Computed values

formula  space group  system  theory  remark  result
4H-SiC  P63mc  Ir on Si's site, 4H polytype, charge -1, spin 1, on the hexagonal site of Si, about Cs symmetry, nucleus: Si with 4 C at 1.84 to 1.89 Å, 3.12 Å from the atom with the most spin  DD-PBE0 on HSE06 geometries  the ground state is unsure  Voronoi spin population of the atom 0.024 electrons
baddeleyite-type hafnium oxide  -  La_Hf–W_Hf complex, charge 0, spin 1/2, about C1 symmetry, nucleus: La with 7 O at 2.25 to 2.44 Å, part of the defect, 3.36 Å from the atom with the most spin  PBEsol on HSE06 geometries  -  Voronoi spin population of the atom 0.002 electrons
HfZrO4  Pc  Y on Hf's site, polar orthorhombic phase, Hf and Zr in alternate (001) planes, charge 0, spin 1/2, about C1 symmetry, nucleus: Hf with 7 O at 2.02 to 2.22 Å, 2.21 Å from the atom with the most spin  DD-PBE0 on HSE06 geometries  a lower, rearranged state exists; the defect's images may have set the spin's place  Voronoi spin population of the atom -0.017 electrons
diamond cubic Si  Fd-3m  Au on Si's site next to Sb on Si's site, charge -1, spin 1/2, about Cs symmetry, nucleus: Au with 3 Si at 2.35 to 2.37 Å and 1 Sb at 2.64 Å, part of the defect and with the most spin  HSE06  -  Voronoi spin population of the atom 0.196 electrons; s-orbital spin population in the atom's PAW sphere -0.003 electrons; PAW-sphere p spin population of the atom 0.088 electrons; integrated d spin density inside the atomic PAW sphere 0.046 electrons